First-principles data

## Cu3NbTe2Se2 (Cmm2)
r²SCAN results
density: 5.89 g/cm³
energy above competing phases: 2 meV/atom
cohesive energy: 3.94 eV/atom

## Cu2ZnSiSe2S2 (P1)
r²SCAN results
density: 4.72 g/cm³
energy above competing phases: 5 meV/atom
cohesive energy: 3.69 eV/atom

## Hf$_4$NiIr (F$\bar{4}$3m, No. 216)
r²SCAN results
density: 14.44 g/cm³
energy above competing phases: -15 meV/atom
cohesive energy: 6.84 eV/atom
states at Fermi level: 0.87 per eV per atom

## α-MoO3 (Pnma)
r2SCAN+D4 results
density: 4.76 g/cm³
energy above competing phases: 26 meV/atom
observed: density = 4.69 g/cm³ (orthorhombic)

## Ba$_3$Cr$_2$Se$_6$ (R$\bar{3}$c, No. 167)
r²SCAN results
density: 5.52 g/cm³
energy above competing phases: 39 meV/atom
cohesive energy: 4.22 eV/atom

## ErVO$_3$ (Pnma, No. 62)
r²SCAN results
density: 8.05 g/cm³
energy above competing phases: -35 meV/atom

## RbMn2Te4 (P2/m)
r²SCAN results
density: 4.80 g/cm³
energy above competing phases: 79 meV/atom
cohesive energy: 2.94 eV/atom
states at Fermi level: 0.61 per eV per atom

## AuZnGa (F-43m)
r²SCAN results
density: 10.01 g/cm³
energy above competing phases: -2 meV/atom
cohesive energy: 2.77 eV/atom
states at Fermi level: 0.32 per eV per atom

## In$_2$SbAs (I$\bar{4}$2d, No. 122)
r2SCAN+rVV10 results
density: 5.66 g/cm³
energy above competing phases: 9 meV/atom
cohesive energy: 3.06 eV/atom

## MgGa2S4 (P-3m1)
r2SCAN+rVV10 results
density: 3.36 g/cm³
energy above competing phases: 8 meV/atom
cohesive energy: 3.96 eV/atom

## TiAs (P63/mmc)
r2SCAN+rVV10 results
density: 5.95 g/cm³
energy above competing phases: -148 meV/atom
cohesive energy: 5.07 eV/atom
states at Fermi level: 0.46 per eV per atom

## Sr$_3$Cu$_4$Sb$_4$ (C2/m, No. 12)
r²SCAN results
density: 6.15 g/cm³
energy above competing phases: 37 meV/atom
cohesive energy: 3.47 eV/atom
states at Fermi level: 0.15 per eV per atom

## NbNiAs$_2$ (Pnma, No. 62)
r²SCAN results
density: 8.11 g/cm³
energy above competing phases: 1 meV/atom
cohesive energy: 4.74 eV/atom
states at Fermi level: 0.38 per eV per atom

## zinc-blende magnesium telluride
r2SCAN+rVV10 results
density: 3.78 g/cm³
energy above competing phases: -492 meV/atom
cohesive energy: 3.19 eV/atom
observed: MgTe (phase not stated): cohesive energy = 132 kcal/mol (four-coordinate structure); MgTe (wurtzite, P63mc): density = 3.86 g/cm³ (calculated (X-ray) density)

## HoPtGe$_2$ (Immm, No. 71)
r²SCAN results
density: 11.00 g/cm³
energy above competing phases: 11 meV/atom
states at Fermi level: 0.26 per eV per atom

## Y$_3$P$_2$Se (P$\bar{3}$m1, No. 164)
r²SCAN results
density: 4.85 g/cm³
energy above competing phases: -5 meV/atom
cohesive energy: 5.63 eV/atom
states at Fermi level: 0.21 per eV per atom